DFT results

With r2SCAN on HSE06 geometries, we obtain for a complex of tin at the silicon position and lithium in an interstitial position (Sn_Si–Liᵢ) in α-quartz SiO₂ (P3₂21) (q = 0, S = 1/2, approximately C1 symmetry) a total lithium spin population of 0.00 electrons, a total oxygen spin population of 0.53 electrons, a total silicon spin population of 0.01 electrons and a total tin spin population of 0.46 electrons.